Computed values

| Crystal | Symmetry | System | Theory | Remark | Result |
|---|---|---|---|---|---|
| Hg2SiS4 | No. 121 | (101) surface plane, film thickness 15.1 Å | r²SCAN | - | EA 4.65 eV |
| ditin trioxide | - | 2D sheet | HSEsol | - | EA 3.12 eV |
| RhBiSe | P213 | Ru substituting for Rh, 1 in 8 | SevenNet-0 (machine-learned potential) | - | ΔE_sub 0.51 eV |
| CaY3Zr2N6 | No. 12 | (100) surface plane, film thickness 21.3 Å | MS-PBEl | doubtful: it includes the strain energy of another functional's geometry | surface energy per unit area 1.14 J m⁻² |
| RbSrCl3 | No. 62 | - | HSE06 | - | calculated lowest direct band-gap energy E_dir 6.631 eV |
| half-Heusler TiNiSb | - | Cu at the Ni position, substitution level 1/8 | PBEsol | - | electronic density of states near the Fermi level (within about 0.4 eV) 1.249 states/eV per atom |
| Mg3Ga | No. 166 | (10-11) surface plane, film thickness 10.4 Å | LDA | doubtful: the cells may differ in a second way, such as a distortion that only some of them made, so their differences needn't come from the stated change | electronic density of states near the Fermi level (within about 0.2 eV) 0.338 states/eV per atom |
| Pt4Ni3PdAu4Ga4 | No. 107 | - | PBEsol | - | volume per atom 14.3 A^3/atom |
| Zr5Ta3Co2Ni2 | No. 8 | - | MACE-MPA-0 (machine-learned potential) | - | E_f -0.24 eV/atom |
| Al2SnWO8 | No. 8 | Sb at the Sn position, substitution level 1/4 | optB88-vdW | doubtful: it includes the strain energy of another functional's geometry | ΔE_sub 1.26 eV |
| RhPdZnGa | - | (110) film, about 8 Å thick, with Al for the outermost Ga | BLYP | doubtful | electronic density of states near the Fermi level (within about 0.2 eV) 0.377 states/eV per atom |
| CoNiCuAl2 | No. 156 | (11-20) surface plane, film thickness 5.9 Å | r²SCAN | - | mean nearest-neighbour (NN) spacing 2.365 angstrom; separation of the film's two opposite outermost atomic planes 3.991 angstrom; separation of the closest pair of atoms 2.298 angstrom |